When the band of the antisymmetric deformation of CH3 bonded to N (11 modes per cell) at the reacting site after the step Mg-O-H* + Hf(NMe2)4 → Mg-O-Hf(NMe2)3* + HNMe2 (earlier: MgCp2 binds at O-H and loses Cp as CpH, then H2O replaces the grafted group's Cp with OH, releasing CpH) on hydroxylated (101) face of α-cristobalite SiO₂ with 4.9 OH nm⁻² present as single silanols (cell area 1.6 nm²) is calculated with PBEsol (remark: not checked against measurements; the product may have lower forms; rough, from few k-points), the IR band intensity per simulation cell (sum over both field directions parallel to the surface) is 75 km/mol.

When the aqueous cleavage of the Si-N bond of Si(OSiH3)2(NH2)-NHSiH3 (a cluster model of silicon oxynitride) by HO2⁻ (keeping its O-O bond) (3 further explicit waters, etchant at 1 mol/L, associative path) is calculated with r2SCAN-D4/SMD//B3LYP-D4 (remark: this method missed its lab check), the ΔG of the reactant complex vs. separated reactants (25 °C) is 13.0 kJ mol⁻¹, the ΔG(INT1, adduct) at 25 °C relative to separated reactants is 0.3 kJ mol⁻¹, the free energy of the hydrogen-transfer transition state TS2 with respect to the isolated reactants at 25 °C is 14.7 kJ mol⁻¹, the ΔG of the second intermediate vs. separated reactants (adduct, 25 °C) is 19.1 kJ mol⁻¹, the Gibbs energy ΔG of the Si–N bond-breaking transition state TS3 at 25 °C referenced to infinitely separated reactants is 33.3 kJ mol⁻¹ and the free energy of the product complex with respect to the isolated reactants at 25 °C is -26.3 kJ mol⁻¹.

When the complex formed by a Hf dopant on a Si site and O at an interstitial site in beta-Si₃N₄ in P6₃/m (overall spin moment 1 μB when the defect charge is -1, 0 μB when it is -2, metastable arrangement when it is -1) is calculated with HSE06 (remark: one charge is never the lowest (negative U)), the (−/2−) thermodynamic transition level above the valence band edge is 1.87 eV and the (−/2−) thermodynamic transition level below the conduction band edge is 3.90 eV.

When a Tc dopant on an Al site in α-Al₂O₃ in R3̄c (charge-state-specific ground-state geometry) is calculated with r2SCAN (remark: the supercell may bias an open shell's anisotropy; not checked against measurements), the lowest eigenvalue of the elastic dipole tensor in charge state 0 (positive for lattice expansion) is 11.2 eV, the intermediate principal elastic dipole component, charge 0 (sign convention: positive = expansive) is 12.8 eV and the largest principal value of the elastic dipole tensor in charge state 0 (positive for lattice expansion) is 13.5 eV.

We ran PW6B95-D3(BJ)//ωB97X-D3(BJ) on the reactant complex of the gas-phase protolysis W((CH3)3CN)2(N(CH3)2)2 + N2H4 → W((CH3)3CN)2(N(CH3)2)(NH2NH) + HN(CH3)2 (singlet state) (remark: not checked against measurements) and found that its ΔH_298 with respect to the isolated reactants is -25.4 kJ mol⁻¹.

When the gas-phase dissociative electron attachment e⁻ + Zr(SiMe3)(OMe)3 → Zr(SiMe3)(OMe)2 + OCH3⁻ is calculated with r2SCAN-D4//ωB97X-D3(BJ) (remark: not checked against measurements), the thermochemical onset at 0 K is 3.60 eV.

When an O atom (bonded to 1 In and 3 Zn at 1.96 to 2.11 Å) in amorphous In-Ga-Zn-O (In:Ga:Zn = 1:3:6) (defect-free, melt-quenched sample 7) is calculated with r2SCAN with semicore states (remark: such values missed their lab check; a learned potential made the glass), the ¹⁷O C_Q is 1.16 MHz.

When F at a vacancy trap on the Ta sublattice of Ta₄N₅ in I4/m (F coordinated by 2 Ta and 3 N, vacancy formation energy included, F referenced to F₂ gas and removed Ta to elemental Ta) is calculated with PBEsol on rescaled r2SCAN geometries (remark: not checked against measurements), the energy of solution ΔE_sol (ZPE not included) is 2.46 eV and the solution energy with zero-point vibrational energy (ZPVE) evaluated at the r2SCAN level is 2.50 eV.